Ag2ZnSiTe4 (I-4) by the study of doping limits (r2SCAN, against HSE06's band edges) -> n-type doping limit below the conduction band minimum 0.76 eV, lowest Fermi level attainable by p-type doping, referenced to the VBM -0.05 eV
Ca3SiO (Pnma) by r2SCAN meta-GGA -> hydrogenic donor binding energy 2.2 meV, orbit radius of a donor electron in the hydrogenic model 101.2 Å, ε_static (point-charge screening) 31.6
Ag3HfF7 (Cm) by r2SCAN+rVV10 -> mean atomic volume 14.0 Å³/atom
LuAuAl (P-62m), neutral Al vacancy, Al-rich by DFT (PBEsol) -> E_form 1.99 eV
SrCuBi (P63/mmc) by DFT (PBEsol) -> calculated VBM–CBM gap 0.00 eV
MgCdO2 (R-3m), (10-14) face by the study of adsorption in HSE06 (starting from r2SCAN's structures) -> HSE06 adsorption energy of F 1.79 eV
Cd3TeS2 (Fdd2), H in an interstitial position (H_i) by the study of a defect in DD-RSH-CAM (with r2SCAN+rVV10's lattice and size correction) -> DD-RSH-CAM acceptor transition level of the defect relative to the valence band maximum 1.84 eV, deepest defect level from the nearest band edge (DD-RSH-CAM) 0.26 eV, E_C − E_D of interstitial hydrogen (DD-RSH-CAM) 0.26 eV, H⁺ interstitial formation energy for E_F at the top of the valence band (DD-RSH-CAM, chemical potential set by H2 gas) 0.22 eV
MnSnF4 (P-1), (001) face by r2SCAN+U -> VBM depth below vacuum 5.81 eV
NaReO4 (I41/a) by r2SCAN meta-GGA -> density 5.49 g/cm^3, energy relative to competing phases -191 meV/atom, cohesion energy 5.31 eV atom⁻¹; vs experimental value: density 5.39 g/cm³ (298 K)
TaCoGe (Pnma) by r2SCAN meta-GGA -> density 12.56 g/cm^3, energy relative to competing phases 111 meV/atom, cohesion energy 5.88 eV atom⁻¹, DOS at the Fermi level 0.22 per eV per atom
La2Sn2O7 (lanthanum stannate) (P21/c) by HSE06 hybrid DFT -> calculated lowest direct bandgap 3.64 eV; vs experimental value: La2Sn2O7 (cubic, Fd-3m): optical gap 3.93 eV (hydrothermal powder, 13 nm crystallites, from absorption edge, UV-vis diffuse reflectance)
Ta3SiC2 (P63/mmc), N in an interstitial position (N_i) by r2SCAN meta-GGA -> binding energy E_b of one inserted N atom 1.40 eV, effective volume of one added nitrogen atom 4.6 Å^3, M_tot(host cell + one N atom) − M_tot(host cell) 0.00 μ_B
TlCu7Sb8F48 (Fm-3m) by r2SCAN meta-GGA -> magnetic moment per atom 0.00 μB per atom
Ag2CdSnS4 (Pm) by HSE06 with spin-orbit coupling -> HSE06 direct–fundamental gap difference including SOC 0.00 eV, E_g(HSE06) − E_g(HSE06+SOC) 0.00 eV
Cu2InAlSe4 (I-4) by HSE06 with spin-orbit coupling where it matters, at 300 K -> hole density-of-states effective mass (HSE06) 1.25 m0
TlSb15Br48 (Cm) by HSE06+D3 -> magnetic moment per atom 0.00 μB per atom